| formula | symmetry | system | theory | VBM depth below vacuum [eV] | observed |
|---|---|---|---|---|---|
| calcium metaniobate (CaNb₂O₆) | Pbcn, no. 60 | (100) slab, O termination above Nb, from the bulk band edges | r²SCAN | 8.22 | - |
| Cu₂B₂SeS₃(301̄) | C2, no. 5 | S termination above Cu, from the bulk band edges | r²SCAN | 5.27 | - |
| Ba₄MnGa₂S₆F₄(201) | Cmce, no. 64 | S termination above Ba, from the bulk band edges | HSE | 5.13 | - |
| β-iron disilicide(110) | - | Si termination above Si and Si, from the bulk band edges | r²SCAN | 5.02 | FeSi2 (β, Cmce): ionisation energy = 4.71 eV (n-type epitaxial film, photoelectron threshold) |
| Ag₂Pd(SO₄)₂(011) | P1̄, no. 2 | Ag termination above O, from the bulk band edges | HSE | 7.06 | - |
| dicopper oxide (Cu₂O) | Pn3̄m, no. 224 | (110) slab, half a layer of Cu termination above CuO, from the bulk band edges | HSE | 5.13 | Cu2O (Pn-3m): ionisation energy = 5.15 eV (photoemission threshold) |
| SrNi2Fe(PO4)3 | Imma | (110) surface, ending in half a plane of Fe over O, from the bulk band edges | HSE | 7.53 | - |
| Ag3(NO3)2(N3) | Cmc21 | (100) surface, ending in O over Ag, from the bulk band edges | r²SCAN | 6.30 | - |
| Mg3ZnTe4 | P-43m | (100) surface, ending in half a plane of Mg over 2 Te, from the bulk band edges | r2SCAN+rVV10 | 6.97 | - |
| InGaAsP(011̄8) | R3m, no. 160 | GaAs termination above InP, from the bulk band edges | HSE | 5.11 | - |
| carborundum (SiC) | P6₃mc, no. 186 | (101̄2) slab, C termination above Si (out of SiC), C, C, half a layer of Si, Si (out of SiC), SiC (out of SiC₂), C, C, 2 Si, Si (out of SiC), 2 C, C, Si, 2 Si (out of Si₂C) and SiC, from the bulk band edges | HSE | 6.48 | SiC (phase not stated): ionisation energy = 6.5 eV (approximate value) |
| BaCuV₂O₇(100) | Pnma, no. 62 | Ba termination above 2 O, from the bulk band edges | HSE | 5.69 | - |
| CaCr(PO₄)₂(100) | C2/m, no. 12 | O termination above O, from the bulk band edges | r²SCAN | 7.83 | - |
| CdAl₄P₄Se(112̄0) | R3m, no. 160 | CdAl₄P₄Se termination above CdAl₄P₄Se, from the bulk band edges | r²SCAN | 5.74 | - |
| Ba₂HfSnO₆(311) | Fm3̄m, no. 225 | half a layer of Sn termination above BaO₃, from the bulk band edges | r²SCAN | 5.76 | - |
| NiRhF₆(0001) | R3̄, no. 148 | 3 F termination above Rh, from the bulk band edges | r²SCAN | 9.08 | - |
| SrGeOSe₂(011) | P2₁2₁2₁, no. 19 | Sr termination above Se, from the bulk band edges | r²SCAN | 4.51 | - |
| Sr₃Ga₂As₄(110) | C2/c, no. 15 | As termination above Ga, from the bulk band edges | r2SCAN+rVV10 | 3.65 | - |
| Ag2GaAlSe4 | I-4 | (101) surface, ending in Se over Ga, from the bulk band edges | r2SCAN+rVV10 | 5.87 | - |
| Nb₂S₉(101̄) | P1̄, no. 2 | S termination above S, S, S, S, S and 2 S, from the bulk band edges | HSE | 5.62 | - |
| Ag₂GaAlS₄(110) | I4̄, no. 82 | S termination above AgAl, from the bulk band edges | r²SCAN | 6.25 | - |
| BeSe | P42/mnm | (110) surface, ending in half a plane of Be2Se2 over Be, from the bulk band edges | HSE | 6.44 | - |
| Ca₂MnWO₆(001) | P2₁/c, no. 14 | half a layer of Ca termination above O, O, O, MnW, O, O, O, 2 Ca and O, from the bulk band edges | HSE | 3.83 | - |
| Sr₂Cu₃O₄Br₂(103) | I4/mmm, no. 139 | half a layer of Cu termination above O₂Br, from the bulk band edges | HSE | 5.51 | - |